Computed values

When a C atom (in a molecule with no bond to the surface; bonded to 2 H, O and C; one of 4 alike) of intact adsorbed Si(OEt)4 on a-SiO2 with OH coverage of 4.1 nm⁻² (adsorbate coverage of 0.69 per nm²) is calculated with r²SCAN ΔSCF on r²SCAN+rVV10 geometries (remark: its lab check passed, but had no case like this; one small patch, and a learned potential made the glass; the surface is metastable, as it has a lower form), the E_B(C 1s) (adsorbate-free surface E_vac = 0, calibrated to one experimental line) is 292.21 eV. We ran RPBE ΔSCF on r²SCAN+rVV10 geometries on a C atom (bonded to H, 2 C and Ru; one of 4 alike) of intact adsorbed tricarbonyl(1,3-cyclohexadiene)ruthenium on bare Ru(0001) slab (adsorbate coverage of 0.99 per nm²) (remark: its lab check passed, but had no case like this; at best metastable, as a reacted form is lower; a charge-transfer final state, so the main line may lie higher) and found that its C 1s binding energy (referenced to the Fermi level, calibrated to one measured line) is 283.99 eV.